Computed values

[DFT (r2SCAN)] (10-10)-oriented Y3NiZn2Al3 surface (P-62m), 12.0 Å thick layer (remark: doubtful: the k-mesh, or the interpolation on it, may be too coarse): DOS within ~0.2 eV of EF = 0.655 states/eV per atom
[mBEEF] (010)-oriented NbPtAu surface (Cmcm), 14.9 Å thick layer: work function Φ = 5.41 eV